At the GLLB-SC level, Cd3GeS3Te (Amm2) (-4.5% biaxial strain in the (001) plane, other dimensions held) shows a harmonic mean of the directional hole effective masses of 0.525 m₀. According to r²SCAN+SOC, La2O7Zr2 pyrochlore (remark: doubtful) has a harmonic mean of the directional hole effective masses of 0.842 m₀. At the r²SCAN+rVV10 level, C5N4 (R3c) (+3% biaxial strain parallel to (11-20)) (remark: doubtful) shows a harmonic mean of the directional hole effective masses of 2.838 m₀. At the GGA-PBEsol level, NaAuSe (Cmme) shows a harmonic mean of the directional hole effective masses of 0.882 m₀, a Hill shear modulus of 7.45 GPa, a Hill Young's modulus E_H of 20.29 GPa, a Poisson's ratio (Voigt–Reuss–Hill average) of 0.361 and a polycrystalline longitudinal elastic wave velocity v_l of 2.312 km s⁻¹.